Computed values

Os [P6<sub>3</sub>/mmc], freestanding 0.65 nm thick membrane with (0001) surface orientation, made, 3 atomic layers thick, top surface covered by an ordered oxygen overlayer at 7.7 atoms nm⁻², T = 300 K, current ∥ [11-20] / RPBE on rescaled r2SCAN geometries (remark: not checked against measurements) / ballistic conductance divided by width (G<sub>b</sub>/W) 7.72 G₀/nm / conductance per unit cross-section in the ballistic limit 0.916 ×10¹⁵ S/m² / conductance per unit cross section relative to bulk in the ballistic limit 0.783 / conductivity normalised by its bulk value at the same constant τ 0.451 / G<sub>bal</sub>/G<sub>bal</sub>,clean along the same crystal direction 0.623
Zn2SnO4 [P4122], interstitial Ag / r2SCAN meta-GGA (remark: the guest may have taken a host atom's site; this charge state isn't settled) / nearest-neighbour distance d<sub>NN</sub> of Ag (neighbour: O), charge +3 2.14 Å
CuAl<sub>2</sub> [I4/mcm], freestanding 1.1 nm thick membrane with (100) surface orientation, made, [010] transport at 300 K, 11-atomic-layer slab with two Al-terminated surfaces, each cleaved 1.09 Å above the underlying Al layer, top side carrying an ordered F adlayer of 3.5 × 10¹⁴ atoms/cm² / RPBE on rescaled r2SCAN geometries (remark: not checked against measurements; partly reconstructed from the ideal cut) / ballistic conductance divided by width (G<sub>b</sub>/W) 10.6 G₀/nm / conductance per unit cross-section in the ballistic limit 0.729 ×10¹⁵ S/m² / conductance per unit cross section relative to bulk in the ballistic limit 0.774 / conductivity normalised by its bulk value at the same constant τ 0.598 / G<sub>bal</sub>/G<sub>bal</sub>,clean along the same crystal direction 0.828
an extra La atom in amorphous GeO2, mean over cells' lowest sites / r2SCAN meta-GGA (remark: not checked against measurements; a learned potential made the glass; charge or spin leaves the guest in some cells) / E(1+/0) - E<sub>VBM</sub> 3.73 eV
α-quartz SiO<sub>2</sub> [P3<sub>2</sub>21], O-site F adjacent to Si-site Ge (F<sub>O</sub>–Ge<sub>Si</sub>), lowest-energy configuration for each charge state / HSE06 hybrid DFT (remark: not checked against measurements) / relaxation volume in charge state +1 with the Fermi level at the valence band maximum -2.1 Å³ / relaxation volume for q = +1, E<sub>F</sub> at the CBM 14.7 Å³ / biaxial strain coefficient of the formation energy ((001) plane, tensile strain positive) in charge state +1, Fermi energy at the valence-band maximum 12 meV/% / rate of change of the formation energy with uniaxial-stress tensile strain along [100], q = +1, Fermi energy at the valence band edge, lowest value over orientations -2 meV/% / maximum strain derivative of the defect formation energy over orientations, uniaxial tension along [100], charge state +1, Fermi level at the VBM 14 meV/%
Pbca-ZrO<sub>2</sub> (antipolar orthorhombic polymorph), on a (011) polar-phase template at -2% epitaxial strain, each phase in its own minimum-energy orientation / r2SCAN+rVV10 / effective CN of Zr 6.8 / mean bond length around Zr 2.136 Å / effective CN of O 3.4 / mean bond length around O 2.134 Å
a shorted capacitor of polar (Pca21) ZrO2 (111) between Ru(0001) electrodes, 6 cation planes thick, hcp Ru strained to fit the film, abrupt single-domain model, polarization counted from cubic fluorite, with 1/2 O added and 1/2 H added for each outermost cation at its top interface, at the bottom electrode / TASK on r2SCAN+rVV10 geometries (remark: the same calculation in r2SCAN+rVV10 missed its lab check; includes any change in the interface's bonding) / change in electron barrier height on polarisation reversal (pointing away from the electrode minus towards it) -0.21 eV
single Sc atom on freestanding 1T-TiS<sub>2</sub> monolayer with two S vacancies at nearest sites on opposite faces / rev-vdW-DF2 on r2SCAN+rVV10 geometries (remark: not checked against measurements; the empty opening is metastable; assumes that the spin changes freely) / activation energy for penetration of the sheet from the site where it lands 0.91 eV
amorphous 2:1:3 indium-gallium-zinc oxide, O atom (bonded to 2 In and 2 Zn; 3.21 Å from the defect) at an O vacancy holding one H (charge -1; as H on metal; the missing O was bonded to 1 In and 3 Zn; nearest metals Zn at 2.0 Å, Zn at 2.2 Å, In at 2.2 Å, Zn at 2.4 Å and Zn at 3.2 Å) / r2SCAN meta-GGA (remark: not checked against measurements; a learned potential made the glass; it may ionize in a larger cell; metals trap two of the electrons, and in HSE06 such forms are almost never as stable as charge +1; without the cell's charged background, about 0.2 eV higher per unit of positive charge; with the core hole its sign may differ) / O 1s XPS binding energy shift (initial-state approximation) referenced to the mean of all O sites in the defect-free film 0.45 eV / O 1s binding energy shift without final-state effects, relative to the same atom in the absence of the defect 0.09 eV
the gas-phase dissociative electron attachment e⁻ + Y(NH2)(NMe2)2 → Y(NMe2)2⁻ + NH2 / ωB97M-V//ωB97X-D3(BJ) (remark: not checked against measurements) / 0 K thermochemical threshold energy 3.46 eV
amorphous 1:4:1 indium-gallium-zinc oxide, O atom (bonded to 1 In and 2 Ga; 2.42 Å from the defect) at interstitial H (charge -1; as H on metal; nearest metals Ga at 1.7 Å, Ga at 1.8 Å, Ga at 2.7 Å, Ga at 2.9 Å and Zn at 3.2 Å) / HSE06 on r2SCAN geometries (remark: such values missed their lab check; a learned potential made the glass; usually not the lowest form at this charge) / C_Q (e²qQ/h) of ¹⁷O 4.05 MHz
tetragonal MoB / r2SCAN meta-GGA (remark: not checked against measurements) / product of bulk resistivity and electron mean free path for current along a, with constant mean free path 9.22 ×10⁻¹⁶ Ω m² / (ρ₀λ)_c, constant mean free path 13.9 ×10⁻¹⁶ Ω m² / direction-averaged ρ₀λ product (constant mean free path approximation) 10.4 ×10⁻¹⁶ Ω m²
SiMe3(OH) adsorbed on bare monoclinic HfO2(-111), coverage 0.76 per nm², intact / rev-vdW-DF2//r2SCAN+rVV10 (remark: not checked against measurements; at best metastable, as a reacted form is lower in r2SCAN+rVV10) / adsorbate binding energy E<sub>b</sub> (more negative = stronger binding) -1.42 eV
amorphous In-Ga-Zn oxide (In:Ga:Zn = 2:3:1), O atom (bonded to 2 In and 1 Ga at 1.83 to 2.15 Å), defect-free, quenched sample 6 / HSE06 on r2SCAN geometries (remark: such values missed their lab check; a learned potential made the glass) / C_Q (e²qQ/h) of ¹⁷O 5.74 MHz
an O vacancy with added S near the interface of amorphous SiO2 on amorphous InGaZnO4, 3.3 Å into the amorphous InGaZnO4 from interface 1 / HSE06 hybrid DFT (remark: one site in one model; its depth differs with its charge) / net spin moment, q = +3 1 Bohr magnetons / nearest-neighbour distance of the S atom (S–O), q = +3 1.569 Å / intrinsic atomic orbital charge, S atom, q = +3 0.59 e / largest Hirshfeld atomic magnetic moment, on S, in charge state +3 0.65 Bohr magnetons
Ru<sub>2</sub>Si [Pnma], freestanding 0.8 nm thick membrane with (010) surface orientation, made, 4-layer slab / r2SCAN meta-GGA (remark: not checked against measurements) / per-atom excess energy E<sub>exc</sub> vs. bulk (0 K) 0.479 eV atom⁻¹ / energy relative to bulk, normalised to the nominal surface area (T = 0 K) 2.36 J/m²
Ga<sub>2</sub>O<sub>3</sub> in the amorphous state, Ga atom (bonded to 4 O; 2.55 Å from the defect) at an O vacancy (charge +2; the missing O was bonded to 3 Ga; nearest metals Ga at 2.0 Å, Ga at 2.2 Å, Ga at 2.6 Å, Ga at 3.1 Å and Ga at 3.4 Å) / LAK on r2SCAN geometries (remark: such values missed their lab check; a learned potential made the glass) / ⁷¹Ga quadrupolar coupling constant C_Q 32.8 MHz
Zn_Al near the a-Al<sub>2</sub>O<sub>3</sub>/a-InGaZnO<sub>4</sub> interface, 4-coordinated site (all O) in amorphous Al<sub>2</sub>O<sub>3</sub>, 2.0 Å away from interface 2 / HSE06 hybrid DFT (remark: one site in one model; involves a charge at which the stack's own anions bond to each other; not converged with the cell's size; this method missed its lab check) / (+1/-1) charge transition level above the a-InGaZnO<sub>4</sub> VBM 1.05 eV / separation between the amorphous InGaZnO<sub>4</sub> conduction-band edge and the +1/-1 trap level, E<sub>C</sub> − E<sub>t</sub> 1.57 eV / (+1/-1) charge transition level above the a-Al<sub>2</sub>O<sub>3</sub> VBM 0.85 eV / separation between the amorphous Al<sub>2</sub>O<sub>3</sub> conduction-band edge and the +1/-1 trap level, E<sub>C</sub> − E<sub>t</sub> 4.59 eV
aqueous cleavage of the Sn-O bond of Sn(OH)3-OGa(OH)2(H2O) (a cluster model of an oxide of In, Ga, Zn or Sn, such as IGZO or ITO) by HF with H3O⁺, via initial addition of the incoming ligand to the metal, 1 M etchant as a preformed complex, 3 added explicit waters / ωB97M-V/SMD//B3LYP-D4 (remark: this method missed its lab check; the metal has fewer neighbors than in many solids, so may react far more easily than its film; the metal may hold too few waters; ωB97M-V's barriers on metals are below measured ones; forms with a further bridge, which can be much lower, were left out) / gas-phase electronic contribution to ΔG‡ at 25 °C 3.8 kJ/mol / solvation contribution to the Gibbs free energy of activation (implicit solvent, 25 °C) 55.4 kJ/mol / zero-point energy contribution to the Gibbs free energy of activation at 25 °C -0.1 kJ/mol / thermal enthalpy component of the free energy barrier at 25 °C -0.8 kJ/mol / −TΔS contribution to ΔG‡ at 25 °C 0.2 kJ/mol
ordered AlSb<sub>0.75</sub>As<sub>0.25</sub> [P-43m], Sb-site B (B<sub>Sb</sub>), ordered compound, μ<sub>i</sub> set to the pure elements / HSE06 hybrid DFT (remark: not converged with the cell's size; not checked against measurements) / formation energy at the VBM for charge state -1 3.58 eV
the reaction Ni(Me-amd)2* → Ni(Me-amd)* + Me-amd* on Ni(111), Me-amd: N,N'-dimethylacetamidinate / RPBE//rev-vdW-DF2 (remark: the barrier may be too low, as DFT didn't follow the whole path) / transition-state level on the energy profile, with the gas-phase reactant as zero 0.61 eV
hydroxylated wurtzite-phase ZnO(10-10) carrying 3.0 terminal and 3.0 bridging OH with 3.0 co-adsorbed H<sub>2</sub>O per nm², Si atom (in C4H13N2Si; bonded to H and 2 N, and to O of the surface) of the adsorbed product of the step O-H* + SiH(NMe2)3 → O-SiH(NMe2)2* + HNMe2, 0.75 nm⁻² coverage / PBEsol ΔSCF on r2SCAN+rVV10 geometries (remark: not checked against measurements; the product may have lower forms) / core-level Si 2p3/2 binding-energy shift relative to Si bonded to H and 3 N in gaseous SiH(NMe2)3 -0.52 eV
amorphous 1:1:4 indium-gallium-zinc oxide, O atom (bonded to 1 In and 3 Zn; 3.54 Å from the defect) at an O vacancy (charge +2; the missing O was bonded to 1 Ga and 3 Zn; nearest metals Ga at 1.8 Å, Zn at 2.0 Å, Zn at 2.3 Å, Zn at 2.5 Å and Ga at 2.9 Å) / r2SCAN meta-GGA (remark: not checked against measurements; a learned potential made the glass; without the cell's charged background, about 0.2 eV higher per unit of positive charge; with the core hole its sign may differ) / O 1s XPS binding energy shift (initial-state approximation) referenced to the mean of all O sites in the defect-free film 0.21 eV / O 1s binding energy shift without final-state effects, relative to the same atom in the absence of the defect -0.04 eV
Ge(100)-(2×1), with one Br on each dimer atom, etch step Br2(g) → Br (on a further Ge) + Br (on the site's neighbour Ge and the site's own Ge), with the surface's Ge-Ge (the named bond) parted (the first reaction of Br2 near the Ge-Ge back bond of (*Ge)2(*GeBr)GeBr), 1.28 nm² cell / HSE06-D3(BJ)//r2SCAN+rVV10 (remark: not checked against measurements) / pre-reaction adsorption energy (negative = favorable) -0.30 eV / E(product) − E(separated reactants) -0.33 eV